We ran DFT-r2SCAN on a (11-20)-oriented MgYRh4Sb2 surface (R-3m) (6.7 Å thick) (remark: doubtful: the cells may differ in a second way, such as a distortion that only some of them made, so their differences needn't come from the stated change) and found that its γ_surf is 1.26 J m⁻².
We ran r2SCAN+SOC on a (110)-oriented TiTaNbRu3 surface (P4mm) (4.3 Å thick) (remark: doubtful: it includes the strain energy of another functional's geometry) and found that its γ_surf is 2.38 J m⁻².
We ran PET-MAD-S 1.6 (machine-learned potential) on a (010)-oriented lanthanum(III) sulfide surface (C2/m) (18.9 Å thick) and found that its γ_surf is 0.49 J m⁻².
We ran HSE03 on a (101)-oriented CaCu4Zn4 surface (I4/m) (3.8 Å thick) (remark: doubtful: it includes the strain energy of another functional's geometry) and found that its γ_surf is 0.96 J m⁻².
When a (100)-oriented MgNiSi surface (P4/nmm) (9.6 Å thick) is calculated with PET-OMat-S (machine-learned potential), the γ_surf is 1.17 J m⁻².
We ran DFT-HSE06 on a (100)-oriented La3Pt3Ni surface (Imm2) (8.1 Å thick) (remark: doubtful: it includes the strain energy of another functional's geometry) and found that its γ_surf is 1.05 J m⁻².
When a (10-11)-oriented Ti2V2W3 surface (R-3m) (11.2 Å thick) is calculated with DFT-HSE06 (remark: doubtful: it includes the strain energy of another functional's geometry), the γ_surf is 2.06 J m⁻².
We ran DFT (LDA) on a (11-20)-oriented Au2SnSb surface (R-3m) (14.2 Å thick) (remark: doubtful: it includes the strain energy of another functional's geometry) and found that its γ_surf is 1.00 J m⁻².
We ran DFT-r2SCAN on a (110)-oriented Rh4Pt5 surface (I4/mmm) (11.6 Å thick) and found that its γ_surf is 2.19 J m⁻².
We ran SG4 on the (110) surface of MgZnGa (C2/m) (11.1 Å film) (remark: doubtful: it includes the strain energy of another functional's geometry) and found that its γ_surf is 1.10 J m⁻².
When a (010)-oriented scandium dioxide surface (C2/m) (5.0 Å thick) is calculated with DFT-HSE06, the γ_surf is 1.54 J m⁻².
When a (10-10)-oriented ordered W1.5Mo1.5Al surface (R32) (10.1 Å thick) is calculated with DFT-r2SCAN, the γ_surf is 3.16 J m⁻².
We ran r2SCAN+rVV10 on a (100)-oriented LaAuO3 surface (P21/m) (7.6 Å thick) and found that its γ_surf is 0.84 J m⁻².
We ran PET-OMat-S (machine-learned potential) on a (110)-oriented La2Fe2P2N surface (C2/m) (3.5 Å thick) and found that its γ_surf is 1.09 J m⁻².
We ran PET-OMat-S+D3(BJ) (machine-learned potential) on a (100)-oriented Ba4Bi2S surface (C2/m) (12.3 Å thick) and found that its γ_surf is 0.55 J m⁻².
When the (11-20) surface of Ba3Ca (P-6m2) (6.3 Å film) is calculated with HSEsol (remark: doubtful: it includes the strain energy of another functional's geometry), the γ_surf is 0.36 J m⁻².
We ran DFT-r2SCAN on a (11-20)-oriented discandium carbide surface (P-3m1) (11.5 Å thick) and found that its γ_surf is 1.71 J m⁻².
When a (101)-oriented BaFe2Si2 surface (I4/mmm) (3.8 Å thick) is calculated with DFT-PBEsol, the γ_surf is 1.55 J m⁻².
When a (001)-oriented LaPtAl surface (Pnma) (7.8 Å thick) is calculated with PET-OMAD-S (machine-learned potential), the γ_surf is 1.28 J m⁻².
We ran PET-OMat-S (machine-learned potential) on a (001)-oriented orthorhombic nickel monosilicide surface (Pnma) (11.0 Å thick) and found that its γ_surf is 1.81 J m⁻².
We ran r2SCAN+D3(BJ)-ATM on the (110) surface of Rb2OsF6 (Fm-3m) (12.2 Å film) (remark: doubtful: the cells may be in different spin or electronic states, so their differences needn't come from the stated change) and found that its γ_surf is 0.10 J m⁻².
We ran MACE-MPA-0 (machine-learned potential) on a (0001)-oriented Ti2VMo2 surface (R-3m) (9.0 Å thick) and found that its γ_surf is 2.30 J m⁻².
We ran HISS on a (001)-oriented SrIr4Ga2Ge4 surface (I-42m) (8.9 Å thick) (remark: doubtful: it includes the strain energy of another functional's geometry) and found that its γ_surf is 2.01 J m⁻².
We ran DFT-HSE06 on a (100)-oriented ScSeS surface (P-1) (11.2 Å thick) and found that its γ_surf is 0.65 J m⁻².